1. Mn2FeGe3 in P212121: r2SCAN maximum atomic magnetic moment μ_max 2.93 μB, saturation magnetization 1.04 T, absolute spin polarisation at the Fermi level 8 %, energy advantage of parallel spin alignment over the best alternative arrangement 17 meV per magnetic atom
2. RbCuMnSe2 in I-4m2: r2SCAN maximum atomic magnetic moment μ_max 4.10 μB, saturation magnetization 0.00 T, energy advantage of parallel spin alignment over the best alternative arrangement -123 meV per magnetic atom
3. LiNi2Rh in Cmmm: r2SCAN maximum atomic magnetic moment μ_max 0.57 μB, saturation magnetization 0.35 T, absolute spin polarisation at the Fermi level 37 %, energy advantage of parallel spin alignment over the best alternative arrangement 9 meV per magnetic atom
4. Mo2Cr21C6 in Fm-3m: r2SCAN (remark: the magnetic order is undecided) maximum atomic magnetic moment μ_max 2.29 μB, saturation magnetization 0.05 T, absolute spin polarisation at the Fermi level 1 %, energy advantage of parallel spin alignment over the best alternative arrangement -10 meV per magnetic atom